We ran DFT (LDA) on ordered Al₀.₅Ga₀.₅P (P-4m2) and found that its mass per unit volume is 3.320 g/cm³, its average nearest-neighbour interatomic distance is 2.343 Å, its a is 3.830 Å, its unit-cell edge length c is 5.411 Å and its mean P-site bond distance (CN = 4) is 2.344 Å.

When Mo₂AlNi (Pmm2) (under 8 GPa pressure) is calculated with DFT (LDA), the density of states at the Fermi level is 1.061 states/eV per atom and the average band velocity magnitude at E_F is 2.438 10⁵ m/s.

We ran DFT-PBEsol on GeHfO4 (P21/m) (+1.5% uniaxial strain along [100]) and found that its a is 6.134 Å.

When TiW₂B₆ (R-3m) is calculated with DFT-PBE, the electronic density of states near the Fermi level (within about 0.2 eV) is 0.404 states/eV per atom.

When MgCdZn2O4 (Pm) (+3% shear strain between [100] and [010]) is calculated with r²SCAN+D3(BJ), the electron band mass is 0.22 mₑ.

When CuAu-ordered GaSb₀.₅As₀.₅ is calculated with DFT-PBEsol, the atomic volume is 26 Å3/atom.

We ran PBE+SOC on ZrTi5N6 (C2/m) and found that its electronic density of states near the Fermi level (within about 0.4 eV) is 0.426 states/eV per atom.

When La₂AlAs₃ (P-6m2) (under 1 GPa pressure) is calculated with DFT-PBEsol, the atomic volume is 25 Å3/atom.

When ordered Hg₀.₅Zn₀.₅S₀.₅Se₀.₅ (P3m1) (-4.5% (0001) biaxial strain, out-of-plane dimension fixed) is calculated with Stillinger-Weber (force field), the strain energy is 46.98 meV atom⁻¹ and the average in-plane stress (σ_xx + σ_yy)/2 (tensile > 0) is -7.519 GPa.

We ran DFT-PBEsol on PtIr₂Al₆ (Pmmm) and found that its longest Pt bond length in the first coordination shell is 2.805 Å.

When Cu2CdSnTe4 (I-42m) (-1.2% biaxial strain in the (001) plane) is calculated with DFT-PBEsol, the theoretical bandgap energy is 0.0 eV.

When KMgYN₂ (P-4m2) (under 4 GPa pressure) is calculated with DFT-PBEsol, the static ε_r is 10.

We ran DFT-PBEsol on CeRu₂Si₂ (I4/mmm) (remark: without LO-TO splitting) and found that its highest-frequency Γ mode without LO–TO splitting is 396 cm^-1.

When HfVO₄ (P-4m2) (under 20 GPa pressure) is calculated with DFT-HSE06, the theoretical bandgap energy is 1.2 eV.

When NiCO3 (R-3c) (+0.5% biaxial strain in the (0001) plane) is calculated with DFT-r2SCAN, the perpendicular strain ε_⊥ along the (0001) normal is -0.484 %.

When LiWO₃ (R-3c) (at the lattice parameters of LiOsO₃) is calculated with DFT-PBEsol, the electronic density of states near the Fermi level (within about 0.2 eV) is 0.296 states/eV per atom, the polycrystalline shear modulus in the Voigt-Reuss-Hill approximation is 92.11 GPa, the modulus of elasticity (Hill average) is 240.4 GPa, the elastic tensor component C11 is 349.1 GPa, the elastic tensor component C12 is 110.9 GPa and the elastic tensor component C13 is 163.6 GPa.